With HSE06+rVV10 on r2SCAN+rVV10 geometries, we obtain for one Ca atom on substrate-free monolayer 1H-WSe2 with an isolated O_Se point defect in the top Se sublayer (remark: the same calculation in r2SCAN+rVV10 missed its lab check) a binding energy (at its deepest site, against the free atom, positive if bound) of 1.70 eV, an energy relative to the free atom (at the transition state for passing through) of 2.80 eV, an energy relative to an adatom on the pristine sheet (at its deepest site) of -0.95 eV and an energy relative to an adatom on the pristine sheet (at the transition state for passing through) of 3.55 eV.
With r2SCAN meta-GGA, we obtain for an O atom (bonded to 1 In and 2 Ga; 2.78 Å from the defect) at interstitial H (charge +1; as a hydroxyl; nearest metals Ga at 2.4 Å, Ga at 2.5 Å, In at 2.5 Å, Ga at 2.6 Å and In at 2.8 Å) in amorphous In-Ga mixed oxide with a molar In-to-Ga ratio of 1:2 (remark: not checked against measurements; a learned potential made the glass; without the cell's charged background, about 0.2 eV higher per unit of positive charge; with the core hole its sign may differ) an initial-state O 1s binding-energy shift (relative to its element's mean in the defect-free film) of 0.21 eV and an initial-state O 1s binding-energy shift (relative to the same atom without the defect) of 0.12 eV.
With rev-vdW-DF2, we obtain for the cleavage of CHC* into CH* and a carbon adatom on the Si/Ti-terminated (131) facet of C54-phase TiSi2 (axis convention a < b < c) (remark: not checked against measurements; the surface itself rearranges) a reaction energy (each species adsorbed separately) of 0.12 eV.
With ωB97X-D3(BJ), we obtain for the gas-phase ligand-exchange reaction TiHI3 + BH3 → TiH2I2 + BH2I a Ti-H distance (new bond in the first product) of 1.67 Å, a Ti-H Mayer bond order (new bond in the first product) of 0.98, a Hirshfeld charge on the Ti in the first product of 0.34 e, a B-I distance (new bond in the second product) of 2.10 Å, a B-I Mayer bond order (new bond in the second product) of 1.36 and a Hirshfeld charge on the B in the second product of 0.12 e.
Calculations on β-phase Si3N4(10-10) with 4.5 nm⁻² NH2 and 4.5 nm⁻² NH, with 4.5 nm⁻² NH2 exchanged for F (periodic surface cell, 1.32 nm² in area) with HSE06//r2SCAN+rVV10 yield a shift of the vacuum level from the unmodified surface (against the potential deep in the slab) of 1.85 eV.
Calculations on one Cl atom on free-standing graphene with a divacancy (where it lands) with HSE06-D3(BJ) on r2SCAN+rVV10 geometries (remark: the spin state depends on the k-mesh) yield a net spin moment of 1 μB.
With r2SCAN+rVV10, we obtain for the reaction Si-Si + HCl → Si-Cl + H-Si of one molecule with one Si-Si bond in amorphous H12Si108 (a-Si:H, 10 at.% H) (selected typical bond: 2.37 Å, target Si coordination: 4 Si, leaving Si coordination: 4 Si, angles to the bond at the leaving atom: 90°, 96°, 116°) (remark: a learned potential made the glass; some cells of the glass have a lower form; the molecule splits at another bond first) a zero-point correction to the reaction energy (from the free gas and the empty glass) of 0.06 eV.
Calculations on Pd(C2H6NO)(H2O)2⁺ (aq) (square planar, singlet, ligand bound by 1 alcohol O and 1 amine N; ligand, in any protonation state: ethanolamine) with ωB97M-V/SMD//B3LYP-D4 with no outer waters yield a Wiberg bond order from Pd to the ligand's alcohol O of 0.54, a Wiberg bond order from Pd to the ligand's amine N of 0.46 and a Wiberg bond order from Pd to water of 0.23.
Calculations on lithium on the indium site (LiIn) in cubic indium oxide (C2-symmetry In site, charge +1, N↑ − N↓ = 1) with DFT (PBEsol) yield an on-site force constant of Li (softest direction) of 1.7 eV/Å², an on-site force constant of Li (intermediate direction) of 3.2 eV/Å² and an on-site force constant of Li (stiffest direction) of 4.3 eV/Å².
Calculations on polar orthorhombic (Pca21) Hf0.5Zr0.5O2 with Y on 6.25% of the cation sites and P on 6.25% of the cation sites (stress-free, one quasi-random Hf14Zr14Y2P2O64 cell, single domain, axis 1 the long one and 3 along the polarization as counted from fluorite) with HSE06 hybrid DFT (remark: not checked against measurements) yield a piezoelectric constant d31 of -9.2 pm/V, a piezoelectric constant d32 of -7.0 pm/V, a piezoelectric constant d15 of -6.9 pm/V and a piezoelectric constant d24 of 7.5 pm/V.
Calculations on Tc on Ti's site in rutile TiO2 (space group P42/mnm) (charge -1, spin 1, about D2h symmetry, nucleus: O with 3 Ti at 1.92 to 2.02 Å, 3.5 Å from the atom with the most spin, mean of 4 alike) with DD-PBE0 on HSE06 geometries yield an isotropic ¹⁷O hyperfine coupling a of 0.45 MHz, an axial ¹⁷O hyperfine coupling b (A∥ = a + 2b) of -0.14 MHz, a quadrupole coupling eQVzz/h of ¹⁷O of 1.54 MHz and a net spin on the atom (in its Voronoi cell) of -0.001 electrons.
With HSE06 hybrid DFT, we obtain for platinum at a substitutional site (PtC) in carbon (C) (space group Fd-3m) (charge +1, spin 1/2, about C3v symmetry, nucleus: C with 3 C at 1.49 to 1.52 Å and 1 Pt at 1.86 Å, 3.12 Å from the atom with the most spin, mean of 3 alike) a principal ¹³C hyperfine value (smallest in size) of -1.71 MHz, a principal ¹³C hyperfine value (middle in size) of -2.42 MHz, a principal ¹³C hyperfine value (largest in size) of 10.6 MHz and a core-polarization part of the isotropic ¹³C hyperfine coupling of -4.11 MHz.
Calculations on an interstitial silicon atom (Si_i) in germanium (Ge) (net charge +2 e) with r2SCAN + T-matrix (remark: not checked against measurements) yield a lowest resonant phonon-scattering frequency (sharp or broad, from the scattering phase shifts) of 3.7 THz.
Calculations on an O atom (bonded to 3 Ga; 2.61 Å from the defect) at an O vacancy with one H 2.5 Å away (charge -1; as H on metal; the missing O was bonded to 3 Ga; the metals nearest to the vacant site are Ga at 1.1 Å, Ga at 1.6 Å, Ga at 2.5 Å, Ga at 3.1 Å and Ga at 3.4 Å) in Ga2O3 (amorphous) with r2SCAN meta-GGA (remark: such values missed their lab check; a learned potential made the glass; metals trap two of the electrons) yield a quadrupole coupling C_Q of ¹⁷O of 5.53 MHz and a field-gradient asymmetry η of 0.60.
Calculations on tin on the selenium site (SnSe) in cristobalite-like germanium diselenide (space group I-42d) with r2SCAN+rVV10 with HSE06 band edges yield a zero phonon line (hole capture at charge -2) of 1.65 eV, a relaxation energy (hole capture at charge -2) of 0.35 eV, a mean phonon energy (hole capture at charge -2) of 16 meV, a lower bound on the Huang Rhys factor (hole capture at charge -2) of 22.1, a classical barrier to nonradiative capture (hole capture at charge -2) of 1.21 eV and an emission width at 300 K (hole capture at charge -2) of 0.32 eV.
Calculations on polar orthorhombic (Pca21) ZrO2 with N on 1.56% of the anion sites and H on 1.56% of the anion sites (free of stress, Zr32O62NH per cell, coherent 180° polarization switching through the tetragonal (t) phase) with DFT (PBEsol) (remark: the same calculation in r2SCAN+rVV10 missed its lab check; real films switch at far lower fields) yield an intrinsic coercive field from the path's steepest slope (forward) of 10.2 MV/cm and an intrinsic coercive field from the path's steepest slope (backward) of 9.7 MV/cm.
Calculations on an O atom (bonded to 3 In and 1 Ga; 2.86 Å from the defect) at an O vacancy holding one H (charge -1; as H on metal; the missing O was bonded to 2 In and 1 Ga; nearest metals Ga at 1.7 Å, In at 1.8 Å, In at 2.2 Å, Ga at 3.1 Å and Ga at 3.4 Å) in amorphous In-Ga-Zn-O (In:Ga:Zn = 3:2:1) with HSE06 on r2SCAN geometries (remark: such values missed their lab check; a learned potential made the glass; it may ionize in a larger cell; metals trap two of the electrons, and in HSE06 such forms are almost never as stable as charge +1) yield a quadrupole coupling C_Q of ¹⁷O of -1.06 MHz.
Calculations on the transition state for H diffusion into the stepped Ir(211) surface (H overlayer of areal density 15.1 nm⁻² (11 atoms per cell), most weakly held atom between its optimal sites on the surface and no more than 2.15 Å beneath it, remainder left adsorbed) with rev-vdW-DF2 yield a vibrational frequency of H in the fixed host (lower of two modes across the path) of 1568 cm⁻¹ and a vibrational frequency of H in the fixed host (higher of two modes across the path) of 1613 cm⁻¹.
With r2SCAN on HSE06 geometries, we obtain for the lithium–scandium complex (LiAl–ScAl) in aluminum nitride (AlN) (charge -1, spin 1/2, about Cs symmetry, nucleus: N with 4 Al at 1.89 to 1.91 Å, 2.89 Å from the atom with the most spin, mean of 2 alike) a quadrupole coupling eQVzz/h of ¹⁴N of -0.14 MHz and a net spin on the atom (in its Voronoi cell) of 0.043 electrons.
With r2SCAN+rVV10//rev-vdW-DF2, we obtain for the dissociation of adsorbed CH3CH2OH to adsorbed CH3CHOH and H on Rh(111) with 1.9 preadsorbed acetylacetonate ligands per nm² (1.57 nm² cell, acac: acetylacetonate) (remark: the same calculation in rev-vdW-DF2 missed its lab check on clean surfaces' barriers; the slab's lower magnetic state isn't used; the clean surface's cell may differ in width) an energy of the transition state less that on the clean surface, both relative to the gas of 0.00 eV.
Calculations on an N atom (bonded to 3 Ga at 1.87 to 1.98 Å and 1 Al at 1.94 Å; 3.3 Å from the defect's centre; 4.2 Å into the Al0.25Ga0.75N from the interface at the N face (000-1) of GaN) at an N vacancy (charge +3; 4.1 Å into the Al0.25Ga0.75N from the interface at the N face (000-1) of GaN) in a stack of coherently strained Al0.25Ga0.75N on GaN(0001) with PBEsol ΔSCF on HSE06 geometries (remark: atoms' shifts narrowly missed their lab check; one small model of the interface; the alloy is an ordered stand-in; includes this model's interface dipole) yield a core-level N 1s binding-energy shift (relative to the mean line inside the GaN without the defect) of 1.12 eV, an initial-state part of the N 1s shift (relative to the mean line inside the GaN without the defect) of 1.13 eV and a final-state (screening) part of the N 1s shift (relative to the mean line inside the GaN without the defect) of -0.01 eV.
With B2GP-PLYP-D3(BJ)//ωB97X-D3(BJ), we obtain for the gas-phase dissociative electron attachment e⁻ + IrCp(NCMe) → IrCp⁻ + MeCN (NCMe: acetonitrile) (remark: not checked against measurements) a thermochemical threshold energy at 0 K of 2.12 eV.
Calculations on a Ga atom (bonded to 4 O at 1.84 to 1.91 Å) in amorphous In-Ga-Zn-O (In:Ga:Zn = 1:4:1) (melt-quench model no. 5, without defects) with r2SCAN with semicore states (remark: such values missed their lab check; a learned potential made the glass) yield a quadrupole coupling C_Q of ⁷¹Ga of -15.6 MHz.
Calculations on an In atom (with a share of the trapped electrons; neighbours O at 2.09, 2.11, 2.16 and 2.56 Å; nearest metal In at 2.79 Å; 4.7 Å from the defect) at interstitial H (charge -1; as a hydroxyl; nearest metals Ga at 2.6 Å, In at 2.7 Å, In at 2.9 Å, In at 2.9 Å and Ga at 2.9 Å) in amorphous In-Ga mixed oxide with a molar In-to-Ga ratio of 1:1 with HSE06 on r2SCAN geometries (remark: such values missed their lab check, which had only other elements; a learned potential made the glass; metals trap two of the electrons, and in HSE06 such forms are almost never as stable as charge +1) yield a quadrupole coupling C_Q of ¹¹⁵In of 144 MHz and a field-gradient asymmetry η of 0.47.